Calculated properties

r2SCAN+rVV10 gives HfO2/Si(001) interface with a nearby oxygen vacancy (6.5 Å into the amorphous HfO2 from interface 1, the upper (001) face of Si against HfO2, total charge 0, reaction: the O vacancy + H2 → 2 H on its cations) (remark: one path at one site in one model; the start was held apart, and is no minimum; the H2 is bound to the site; not checked against measurements) an initial-state energy relative to the isolated neutral site and gas-phase H2 of 0.54 eV. r2SCAN+rVV10 on rev-vdW-DF2 geometries predicts that an ordered monolayer of the carboxylic acid C7H5F9O2 (R-COOH → RCOO* + H*, R = 1H,1H,2H,2H-perfluorohexyl, H* on a surface anion) on pristine (001) facet of monoclinic-phase HfO2 (1.9 × 10¹⁴ molecules/cm², 1 per cell) (remark: this kind of calculation missed its lab check; such changes were mostly too negative; the surface may rebuild to a lower form; includes a rearrangement of the surface) has a WF shift vs. uncoated substrate (flat-band vacuum-level step) of -0.23 eV. LC-ωPBE-D3(BJ)/SMD//B3LYP-D4 gives the aqueous oxidation of the Si-C bond of Si(OSiH3)2(OH)-CH3 (a cluster model of a low-k organosilicate) by peracetic acid (3 further explicit waters, etchant at 1 mol/L, multistep oxidation) (remark: this method missed its lab check) a ΔG of the reactant complex vs. separated reactants (25 °C) of 20.1 kJ mol⁻¹, a Gibbs energy change at 25 °C on going from the separated reactants to transition state 1 (Si-O formation accompanied by 3 H transfers) of 102.5 kJ mol⁻¹, a Gibbs free energy of the intermediate (adduct) relative to the separated reactants at 25 °C of 72.7 kJ mol⁻¹, a Gibbs energy of the second transition state relative to the separated reactants (C-O forms, Si-C breaks, O-O breaks and 3 H transfers, 25 °C) of 182.5 kJ/mol and a ΔG of the product complex vs. separated reactants (25 °C) of -315.3 kJ mol⁻¹. harmonic transition-state theory on optB88-vdW//rev-vdW-DF2 gives the MoO2Cl2* + Si* → MoO2Cl* + SiCl* step on Si-terminated Mo3Si(110) bearing a Si precoverage of 8.9 atoms per nm² (slab area 1.35 × 10⁻¹⁴ cm² per cell) (remark: the same calculation in rev-vdW-DF2 missed its lab check on clean surfaces' barriers; an adsorbed state may be short-lived; the surface itself rearranges; the layer rearranges into a higher form than its reference, and a lower one may exist; a lower path, on which other bonds change too, may exist; may be too fast, as any rise to the separated fragments isn't counted; further bonds break past the saddle) a log10 of the forward rate constant in s⁻¹ at 200 °C, per site at unit coverages of 3.5, a log10 of the forward rate constant in s⁻¹ at 300 °C, per site at unit coverages of 5.1 and a log10 of the forward rate constant in s⁻¹ at 400 °C, per site at unit coverages of 6.1. HSE06 gives a V_O–F pair near the monoclinic HfO2(001)/amorphous SiO2 heterointerface (interface 2, 0.5 Å deep in the monoclinic HfO2) (remark: one site in one model; this method missed its lab check) a 29Si isotropic hyperfine interaction at the main spin-bearing atom, charge state 0 of -1311.7 MHz. PBEsol gives a (001) superlattice composed of the perovskites BaTiO3 and BaSnO3 (3 and 1 cation planes in turn, stress-free, space group Amm2, pseudocubic axes a ≤ b, single domain at 0 K and fixed strain) (remark: the same calculation in r2SCAN+rVV10 missed its lab check; the cell is polar, so this may be a frozen ferroelectric's response) a mean static relative permittivity of 37.4, a static permittivity ε⊥ perpendicular to the layers of 53.7, a zero-frequency relative permittivity along a of 29.3, a static κ along the b axis of 29.3 and a total (ionic + electronic) dielectric constant in the c direction of 53.7. HSE06 gives the point defect Co_B in Al7BN8 (Cm) (alloy with ordered site occupancies) (remark: less sure for a partly filled d or f shell; a charge may not be stable; the carriers may be the host's own; the host's gap may be too narrow; this method missed its lab check) a charge-state transition level (−1/−2) referenced to the VBM of 4.88 eV and a charge-state transition level (−1/−2) under the CBM of 0.16 eV. ωB97M-V/C-PCM//B3LYP-D4 predicts that H3PO4-mediated Si–N bond cleavage in the Si(NH2)3-NH2 cluster model of SiN_x in water (4 extra explicit H2O, [etchant] = 1 M, associative pathway) (remark: this method missed its lab check) has a ΔG of the reactant complex vs. separated reactants (25 °C) of -1.6 kJ mol⁻¹, a ΔG‡(TS1) vs. separated reactants (Si–O formation, 25 °C) of 26.8 kJ mol⁻¹, a Gibbs energy change from the separated reactants to the first intermediate (adduct) at 25 °C of -3.7 kJ mol⁻¹, a G(TS2, 3 H transfers) − G(separated reactants) at 25 °C of -1.2 kJ mol⁻¹, a G(INT2, adduct) − G(separated reactants) at 25 °C of -63.7 kJ mol⁻¹ and a Gibbs free energy of the third intermediate (adduct) relative to the separated reactants at 25 °C of -46.1 kJ mol⁻¹.